- wurtzite CdS (P6$_3$mc, No. 186), Co$_\text{i}$: r²SCAN+rVV10 distance from the Co atom to its nearest neighbour, S (charge +2) 2.29 Å, distance from the Co atom to its nearest neighbour, S (charge +1) 2.29 Å
- tungstenite (S$_2$W) (P6$_3$/mmc, No. 194), Co$_\text{i}$: HSE06 distance from the Co atom to its nearest neighbour, S (charge +1) 2.16 Å, distance from the Co atom to its nearest neighbour, S (charge 0) 2.12 Å, distance from the Co atom to its nearest neighbour, S (charge -1) 2.09 Å